- HfZr3S7Se (P3m1), neutral S vacancy (site 1 of 7), 36-atom cell, from the pure elements: SevenNet-0+D3(BJ) (machine-learned potential) formation energy 2.93 eV